Simulation summary

AlGa₂InO₆ (Cm, No. 8) by DFT (PBE) -> formation energy -2.04 eV atom⁻¹
MoSeTe (P6₃mc, No. 186) by DFT-LDA -> formation energy -0.46 eV atom⁻¹